HISS gives As on O's site in monoclinic HfO2 in P21/c (on the O site with 3 Hf neighbours at a mean 2.08 Å, net spin 1 μB at charge +2 and 0 μB at charge +1, in a metastable form at charge +1) (remark: it has rearranged away from the named sites; one charge is never the lowest (negative U)) a total mass-weighted distortion ΔQ (+2/+1) of 2.25 amu^½ Å and a maximum atomic displacement between charge states +2 and +1 of 0.16 angstrom.